Calculated properties

the 3C polytype of SiC (F-43m) in which selenium substitutes for 1.56% of the carbon atoms (7.6×10²⁰ dopants per cm³) (neutral dopants on a regular lattice, r2SCAN cell of the dopant-free crystal, SOC off) was studied in HSE06 on r2SCAN geometries (remark: not checked against measurements), where its EF − E_CBM of the pure host at equal electron concentration with a homogeneous compensating background charge equals 0.668 eV. InAlP2 (P-4m2) with Si on 6.25% of the In sites (6.8×10²⁰ cm⁻³) (ordered alloy, periodic array of neutral dopants, at the undoped r2SCAN lattice, no spin-orbit coupling) was studied in r2SCAN (remark: not checked against measurements; the sampled k-points may miss some valleys), where its EF − E_CBM of the pure host at equal electron concentration with a homogeneous compensating background charge equals 0.267 eV. H-doped In2O3 (Ia-3, 4.8×10²⁰ cm⁻³, 1.04% of O sites substituted) (neutral dopants on a regular lattice, r2SCAN cell of the dopant-free crystal, SOC off) was studied in TASK on r2SCAN geometries (remark: not checked against measurements), where its EF − EC (rigid-band approximation, undoped host at the same electron concentration) equals 0.758 eV and its rigid-band density of states at the Fermi level of the undoped host at the same electron concentration equals 1.1e+21 per eV per cm³. Within LAK on r2SCAN geometries, Al-substituted CdTe (F-43m, 6.25% Al occupancy on the Cd site, 9.0×10²⁰ cm⁻³) (neutral dopants in a periodic supercell, lattice constants fixed at the undoped r2SCAN+rVV10 values, without SOC) (remark: not checked against measurements; the sampled k-points may miss some valleys) is found to have an EF − E_CBM of the pure host at equal electron concentration with a homogeneous compensating background charge of 1.094 eV. cubic SrTiO3 (Pm-3m) with W on 12.5% of the Ti sites (2.1×10²¹ cm⁻³) (periodic array of neutral dopants, at the undoped r2SCAN lattice, no spin-orbit coupling) was studied in LAK on r2SCAN geometries (remark: not checked against measurements; the Fermi level is uncertain), where its Fermi level position above the CBM equals 0.459 eV. Within r2SCAN on r2SCAN+rVV10 geometries, 2H-WSe2:Cl (P63/mmc, 6.25% Se-site substitution, [Cl] = 2.0×10²¹ cm⁻³) (non-SOC calculation, bulk layered phase, ordered array of charge-neutral dopants, undoped lattice constants from r2SCAN+rVV10) (remark: not checked against measurements) is found to have an EF − EC (rigid-band approximation, undoped host at the same electron concentration) of 0.292 eV and a rigid-band density of states at the Fermi level of the undoped host at the same electron concentration of 1.6e+22 per eV per cm³.